Simulation summary

[rVV10] Na2LaSbTe3S (#6) (remark: doubtful): effective mass of electrons = 0.25 m_e
[LDA (VWN)] WPd6Ga (P4/mmm), +2% biaxial strain in the (100) plane: electronic DOS in a window of about ±0.2 eV centered on the Fermi energy = 0.716 states/eV per atom
[GW (G0W0 from r2SCAN)] C8H4N2 (P21/c), at 4.5 GPa: calculated energy band gap = 4.84 eV
[DFT-r2SCAN] LiIO3 (P63), -1% uniaxial strain along [0001]: calculated minimum direct band gap = 3.879 eV
[DFT-r2SCAN] PbO2 (#141), +2% isotropic strain within the (100) plane (remark: doubtful): electronic DOS in a window of about ±0.2 eV centered on the Fermi energy = 0.513 states/eV per atom
[DFT-PBEsol] Pt2Cu2Al (#166): elastic modulus C33 = 327.6 GPa, elastic modulus C44 = 48.90 GPa, Hill-averaged Poisson ratio = 0.343, longitudinal sound speed in the polycrystalline material = 4.657 km/s, aggregate shear-wave velocity V_S = 2.278 km/s, Debye temperature derived from elastic moduli = 319.1 K
[BLYP] CaIrPd (Imma): atomic volume = 19.5 Å3/atom
[DFT-HSE06] Bi2O2S (#58), +0.5% isotropic strain within the (100) plane: calculated energy band gap = 1.65 eV